According to DFT-PBEsol, ordered Hf0.25Zr0.75N (C2/m) (ε_[100] = +2.4%, uniaxial) has a cell volume per atom of 11.8 Å3/atom.